Calculated properties

[r2SCAN + SOC] Al2CuAsSe2 (I-4m2, no. 119) (remark: The undoped crystal's own electrons and holes change the coefficient by 10 μV/K or more up to 10¹⁸ per cm³ at 900 K, and the second set's often at heavier doping and lower temperature too. Those values hang on the gap, and on giving electrons and holes the same relaxation time. r2SCAN usually makes a gap too narrow. HSE06 gives these bands a gap of 1.77 eV): undoped Seebeck coefficient α at 600 K (scattering rate ∝ DOS) = -924 uV/K, undoped Seebeck coefficient α at 900 K (scattering rate ∝ DOS) = -607 uV/K
[r2SCAN + SOC] RuMo2Se4 (P-1) (remark: The undoped crystal's own electrons and holes change the coefficient by 10 μV/K or more up to 10¹⁸ per cm³ at 600 K and up to 10¹⁹ at 900 K, and the second set's often at heavier doping and lower temperature too. Those values, of which some even have their sign reversed, hang on the gap, and on giving electrons and holes the same relaxation time. r2SCAN usually makes a gap too narrow. HSE06 gives these bands a gap of 0.85 eV): undoped Seebeck coefficient α at 300 K (scattering rate ∝ DOS) = 21 uV/K, undoped Seebeck coefficient α at 600 K (scattering rate ∝ DOS) = 30 uV/K, undoped Seebeck coefficient α at 900 K (scattering rate ∝ DOS) = 11 uV/K
[r2SCAN + SOC] InNi3N (Pm-3m, no. 221) (remark: The undoped crystal's own electrons and holes change the coefficient by 10 μV/K or more up to 10²¹ per cm³ at 300 K, up to 10²¹ at 600 K and up to 10²¹ at 900 K, and the second set's often at heavier doping and lower temperature too. Those values hang on the overlap, and on giving electrons and holes the same relaxation time. r2SCAN can close a real gap. HSE06 gives these bands no gap): undoped Seebeck coefficient α at 300 K (scattering rate ∝ DOS) = -11 uV/K, undoped Seebeck coefficient α at 600 K (scattering rate ∝ DOS) = -22 uV/K, undoped Seebeck coefficient α at 900 K (scattering rate ∝ DOS) = -32 uV/K
[HSE06 + SOC] bismuth selenide iodide (Pnma, no. 62): undoped Seebeck coefficient α at 900 K (scattering rate ∝ DOS) = -639 uV/K
[r2SCAN + SOC] Mg3BN3 (P4/mmm) (remark: The undoped crystal's own electrons and holes change the coefficient by 10 μV/K or more up to 10¹⁸ per cm³ at 600 K and up to 10¹⁹ at 900 K, and the second set's often at heavier doping and lower temperature too. Those values, of which some even have their sign reversed, hang on the gap, and on giving electrons and holes the same relaxation time. r2SCAN usually makes a gap too narrow. HSE06 gives these bands a gap of 1.26 eV): undoped Seebeck coefficient α at 600 K (scattering rate ∝ DOS) = -518 uV/K, undoped Seebeck coefficient α at 900 K (scattering rate ∝ DOS) = -340 uV/K
[r2SCAN + SOC] K2TiS3 (C2/c): undoped Seebeck coefficient α at 900 K (scattering rate ∝ DOS) = 70 uV/K
[r2SCAN + SOC] Th2B2C3 (Pnnm, no. 58) (remark: The undoped crystal's own electrons and holes change the coefficient by 10 μV/K or more up to 10²¹ per cm³ at 300 K, up to 10²¹ at 600 K and up to 10²¹ at 900 K, and the second set's often at heavier doping and lower temperature too. Those values, of which some even have their sign reversed, hang on the overlap, and on giving electrons and holes the same relaxation time. r2SCAN can close a real gap. HSE06 gives these bands no gap): undoped Seebeck coefficient α at 300 K (scattering rate ∝ DOS) = -16 uV/K, undoped Seebeck coefficient α at 600 K (scattering rate ∝ DOS) = -28 uV/K, undoped Seebeck coefficient α at 900 K (scattering rate ∝ DOS) = -34 uV/K
[r2SCAN + SOC] Mg2CaAs2 (P-3m1, no. 164): undoped Seebeck coefficient α at 900 K (scattering rate ∝ DOS) = 249 uV/K
[r2SCAN + SOC] SmAlGe (I41md) (remark: The undoped crystal's own electrons and holes change the coefficient by 10 μV/K or more up to 10²⁰ per cm³ at 300 K, up to 10²⁰ at 600 K and up to 10²¹ at 900 K, and the second set's often at heavier doping and lower temperature too. Those values, of which some even have their sign reversed, hang on the overlap, and on giving electrons and holes the same relaxation time. r2SCAN can close a real gap. In the DFT code and without spin-orbit coupling, HSE06 gives these bands no gap): undoped Seebeck coefficient α at 300 K (scattering rate ∝ DOS) = 7 uV/K, undoped Seebeck coefficient α at 600 K (scattering rate ∝ DOS) = 11 uV/K, undoped Seebeck coefficient α at 900 K (scattering rate ∝ DOS) = 14 uV/K
[r2SCAN + SOC] 3R-MoSe2 (R3m) (remark: The undoped crystal's own electrons and holes change the coefficient by 10 μV/K or more up to 10¹⁸ per cm³ at 900 K, and the second set's often at heavier doping and lower temperature too. Those values hang on the gap, and on giving electrons and holes the same relaxation time. r2SCAN usually makes a gap too narrow. HSE06 gives these bands a gap of 1.37 eV): undoped Seebeck coefficient α at 600 K (scattering rate ∝ DOS) = 508 uV/K, undoped Seebeck coefficient α at 900 K (scattering rate ∝ DOS) = 406 uV/K
[HSE06 + SOC] NiN2Se2 (C2/m, no. 12): undoped Seebeck coefficient α at 300 K (scattering rate ∝ DOS) = 501 uV/K, undoped Seebeck coefficient α at 600 K (scattering rate ∝ DOS) = 273 uV/K, undoped Seebeck coefficient α at 900 K (scattering rate ∝ DOS) = 185 uV/K
[r2SCAN + SOC] B6C (R-3m) (remark: The undoped crystal's own electrons and holes change the coefficient by 10 μV/K or more up to 10²¹ per cm³ at 300 K, up to 10²¹ at 600 K and up to 10²¹ at 900 K, and the second set's often at heavier doping and lower temperature too. Those values hang on the overlap, and on giving electrons and holes the same relaxation time. r2SCAN can close a real gap): undoped Seebeck coefficient α at 300 K (scattering rate ∝ DOS) = -101 uV/K, undoped Seebeck coefficient α at 600 K (scattering rate ∝ DOS) = -95 uV/K, undoped Seebeck coefficient α at 900 K (scattering rate ∝ DOS) = -81 uV/K